First-principles data

| Compound | Space group | System | Functional | Result |
|---|---|---|---|---|
| LaPtGe3 | I4mm | - | HSE06 | calculated bandgap 0.00 eV |
| InAl4As2Sb3 | Cm | - | r2SCAN | volume 27.8 Å³ per atom |
| Sr2NF | Fd-3m | (001) face, thickness t = 13.2 Å | PBEsol | valence band maximum below the vacuum level 2.56 eV |
| LaPd4Ag2 | I4/mmm | copper dopant on a silver site, 1/8 substitution | r²SCAN+D3(BJ)-ATM | D(E) averaged from about 0.4 eV below to about 0.4 eV above E_F 0.368 states/eV per atom |
| Hf4ZnInN2 | P-6m2 | - | PBEsol | D(E) averaged from about 0.4 eV below to about 0.4 eV above E_F 0.325 states/eV per atom |
| Ba4AgGe | C2/c | (001) face, thickness t = 9.2 Å | HSE06 | workfunction 2.24 eV |
| CdSnO3 | R-3c | - | PBEsol | optical absorption threshold at 10 per micron 2.871 eV; spectral reflectance at 589 nm 17.55 %; RI at 589 nm 2.410; Im(ñ) at 589 nm 0.253; RI at 193 nm 2.099; Im(ñ) at 193 nm 0.932 |
| Nb8Fe | Fmmm | (010) face, thickness t = 14.5 Å | r2SCAN | D(E) averaged from about 0.2 eV below to about 0.2 eV above E_F 0.931 states/eV per atom |